(101̄4) RbScS₂ surface (No. 166)
functional: DFT-r2SCAN
ionization energy: 4.6 eV